Computed values

| Compound | Symmetry | System | Functional | Result |
|---|---|---|---|---|
| Ag6TeO6 | R-3 | - | PBEsol | atomic volume 14.0 Å³/atom |
| Hg2Cd3Te5 | R3m | +2% biaxial strain in the (11-20) plane | SOGGA | strain energy 5.258 meV atom⁻¹; mean in-plane stress σ∥ (positive = tensile) 1.317 GPa |
| Y2Pt2In | Immm | on the lattice of Y2Ni2In | r2SCAN | average nearest-neighbor distance 2.715 Å; average distance from the Pt site to its first coordination shell 2.577 Å |
| FeTeCl₇ | P1 | - | TASK | magnetization M 0.56 μ_B/atom |
| AgTlO₂ | R-3m | ε_biax = +3.6% in the (11-20) plane, all other strains zero | r2SCAN | density of electronic states g(E) within roughly 0.2 eV on either side of the Fermi level 0.239 states/eV per atom; mean Fermi velocity ⟨vF⟩ 2.069 10⁵ m/s; strain energy 31.60 meV atom⁻¹; mean in-plane stress σ∥ (positive = tensile) 8.123 GPa |
| Ti4W5 | P-3m1 | +2% biaxial strain in the (10-10) plane | HSE06 | atomic volume 16.3 Å³/atom |
| Ti₅Co₄Ag | P4/mmm | - | SevenNet-l3i5 (machine-learned potential) | ΔHf -0.40 eV atom⁻¹ |
| Cd8SeTe7 | Pmm2 | on the lattice of Hg8SeTe7 | r2SCAN | K0 40 GPa |